1. Li8Nb2O9 (P-1), self-trapped electron: DFT (r2SCAN) polaron stabilization energy 0.41 eV, energy level below the conduction band minimum 1.31 eV, strain energy of the distorted lattice 0.90 eV
2. zinc-blende ZnO, self-trapped hole (STH): DFT (r2SCAN) (remark: no self-trapped carrier was found) polaron stabilization energy 0.00 eV
3. Cd2AsCl2 (P21/c), self-trapped hole: r²SCAN+rVV10 (remark: no self-trapped carrier was found) polaron stabilization energy 0.00 eV
4. zircon-type ScVO4, excess electron self-trapped as a small polaron: DFT (r2SCAN) polaron stabilization energy 0.17 eV, energy level below the conduction band minimum 1.03 eV, strain energy of the distorted lattice 0.86 eV
5. Li2B6O9F2 (Cc), self-trapped electron: DFT (r2SCAN) (remark: the carrier may be free) polaron stabilization energy 1.62 eV, energy level below the conduction band minimum 5.11 eV, strain energy of the distorted lattice 3.49 eV
6. beta-SnS (Cmcm), self-trapped hole: r²SCAN+rVV10 (remark: By its imaginary polar vibration the perfect crystal would distort at 0 K, and these numbers are for the undistorted form; no self-trapped carrier was found) polaron stabilization energy 0.00 eV
7. α-AlF3 (R-3c), excess electron self-trapped as a small polaron: DFT (r2SCAN) (remark: no self-trapped carrier was found) polaron stabilization energy 0.00 eV
8. C8H14ClGaN6S2 (P-1), self-trapped hole (STH): r²SCAN+rVV10 polaron stabilization energy 0.23 eV, E_t − E_v 0.56 eV, strain energy of the distorted lattice 0.33 eV, hopping energy barrier E_hop 0.23 eV